[rigid-ion Morse (force field)] Ba3Ti2SnO9 (space group Amm2, No. 38) (remark: doubtful): Voigt–Reuss–Hill shear modulus = 89.34 GPa, VRH-averaged elastic modulus E = 225.9 GPa, Voigt-Reuss-Hill Poisson ratio ν_VRH = 0.264, isotropic aggregate V_P = 6.573 km/s, speed of sound (shear waves, polycrystal) = 3.721 km/s, Debye temperature Θ_D from the average sound velocity = 521.0 K
[PET-OMAD-S (machine-learned potential)] AlB2-type hafnium diboride (space group P6/mmm, No. 191): Voigt–Reuss–Hill shear modulus = 207.8 GPa, VRH-averaged elastic modulus E = 477.1 GPa, elastic stiffness c11 = 538.1 GPa, elastic stiffness c12 = 47.71 GPa, elastic stiffness c13 = 127.1 GPa, elastic stiffness c33 = 364.3 GPa [lab value: shear modulus 236 GPa (hexagonal, average shear modulus), Young's modulus 500 GPa (298 K)]
[PET-OMAD-S (machine-learned potential)] NbGeCSi (space group P3m1): Voigt–Reuss–Hill shear modulus = 50.00 GPa, VRH-averaged elastic modulus E = 132.0 GPa, elastic stiffness c11 = 204.0 GPa, elastic stiffness c12 = 137.5 GPa, elastic stiffness c13 = 46.52 GPa, elastic stiffness c33 = 236.2 GPa
[MACE-MPA-0 (machine-learned potential)] Ba2CaSn3O9 (space group P4/mmm, No. 123): Voigt–Reuss–Hill shear modulus = 80.83 GPa, VRH-averaged elastic modulus E = 203.2 GPa, elastic stiffness c11 = 257.8 GPa, elastic stiffness c12 = 84.32 GPa, elastic stiffness c13 = 76.99 GPa, elastic stiffness c33 = 260.2 GPa
[PET-MAD-S 1.6+D3(BJ) (machine-learned potential)] Sn4S5Se3 (space group P3m1, No. 156): Voigt–Reuss–Hill shear modulus = 21.61 GPa, VRH-averaged elastic modulus E = 54.51 GPa, elastic stiffness c11 = 119.0 GPa, elastic stiffness c12 = 42.56 GPa, elastic stiffness c13 = 12.63 GPa, elastic stiffness c33 = 36.88 GPa
[PET-OMat-S (machine-learned potential)] ScIn2AlN4 (space group Fmmm, No. 69): Voigt–Reuss–Hill shear modulus = 107.3 GPa, VRH-averaged elastic modulus E = 267.6 GPa, frequency of the highest optical mode at Γ in the computed cell = 625.8 cm^-1, E − E(Pmmm ordering) = -30.20 meV per atom, Voigt-Reuss-Hill Poisson ratio ν_VRH = 0.246, isotropic aggregate V_P = 7.059 km/s
[MACE-MPA-0 (machine-learned potential)] MoOs2Al (space group Fm-3m, No. 225): Voigt–Reuss–Hill shear modulus = 89.57 GPa, VRH-averaged elastic modulus E = 248.3 GPa, elastic stiffness c11 = 437.5 GPa, elastic stiffness c12 = 327.2 GPa, elastic stiffness c44 = 123.9 GPa, Voigt-Reuss-Hill Poisson ratio ν_VRH = 0.386
[SevenNet-l3i5 (machine-learned potential)] MgHgF4 (space group Cmmm, No. 65): Voigt–Reuss–Hill shear modulus = 17.07 GPa, VRH-averaged elastic modulus E = 47.56 GPa
[rigid-ion Morse (force field)] Al2SiO5 (space group C2/c, No. 15): Voigt–Reuss–Hill shear modulus = 115.3 GPa, VRH-averaged elastic modulus E = 302.9 GPa, relative energy vs. the P-1 polymorph = 89.23 meV per atom [lab value: Al2SiO5 (sillimanite, Pnma): shear modulus 91.5 GPa (single crystal, 298 K, isotropic average), Young's modulus 235.9 GPa]
[PET-OMAD-S (machine-learned potential)] Ru2Ir2Cu3Al7 (space group P4mm, No. 99): Voigt–Reuss–Hill shear modulus = 82.08 GPa, VRH-averaged elastic modulus E = 211.8 GPa, elastic stiffness c11 = 251.9 GPa, elastic stiffness c12 = 132.0 GPa, elastic stiffness c13 = 127.5 GPa, elastic stiffness c33 = 236.4 GPa
[PBE] quicklime: Voigt–Reuss–Hill shear modulus = 74.18 GPa, VRH-averaged elastic modulus E = 180.3 GPa, elastic stiffness c11 = 203.0 GPa, elastic stiffness c12 = 56.98 GPa, elastic stiffness c44 = 74.97 GPa [lab value: shear modulus 81 GPa, Young's modulus 181 GPa (polycrystal, 273 K), C11 222 GPa (298 K), C12 57.7 GPa (lime, single crystal, 298 K), C44 81 GPa (NaCl type, single crystal, 298 K)]
[PET-OMat-S (machine-learned potential)] Re3Co3Pt2 (space group P-6m2, No. 187): Voigt–Reuss–Hill shear modulus = 115.5 GPa, VRH-averaged elastic modulus E = 300.7 GPa, elastic stiffness c11 = 426.1 GPa, elastic stiffness c12 = 196.9 GPa, elastic stiffness c13 = 153.1 GPa, elastic stiffness c33 = 425.1 GPa
[GFN1-xTB (tight binding)] wurtzite gallium arsenide (space group P63mc, No. 186): Voigt–Reuss–Hill shear modulus = 29.52 GPa, VRH-averaged elastic modulus E = 75.09 GPa, elastic stiffness c11 = 97.97 GPa, elastic stiffness c12 = 37.30 GPa, elastic stiffness c13 = 26.56 GPa, elastic stiffness c33 = 117.0 GPa [lab value: GaAs (F-43m): shear modulus 46.6 GPa; GaAs (zincblende, F-43m): Young's modulus 120 GPa]
[MACE-MPA-0 (machine-learned potential)] Cd3CTe (space group Pmmm, No. 47) (remark: doubtful: it relaxed to a cell whose proportions differ from the given one's by over 8%): Voigt–Reuss–Hill shear modulus = 16.48 GPa, VRH-averaged elastic modulus E = 44.61 GPa
[PET-OMat-S (machine-learned potential)] In2GaSb3 (space group I-4m2): Voigt–Reuss–Hill shear modulus = 19.42 GPa, VRH-averaged elastic modulus E = 49.60 GPa, elastic stiffness c11 = 66.45 GPa, elastic stiffness c12 = 15.56 GPa, elastic stiffness c13 = 28.95 GPa, elastic stiffness c33 = 54.08 GPa
[MACE-MPA-0 (machine-learned potential)] MgSi2O4 (space group Imma, No. 74): Voigt–Reuss–Hill shear modulus = 41.03 GPa, VRH-averaged elastic modulus E = 108.0 GPa, Voigt-Reuss-Hill Poisson ratio ν_VRH = 0.317, isotropic aggregate V_P = 6.983 km/s, speed of sound (shear waves, polycrystal) = 3.617 km/s, Debye temperature Θ_D from the average sound velocity = 543.2 K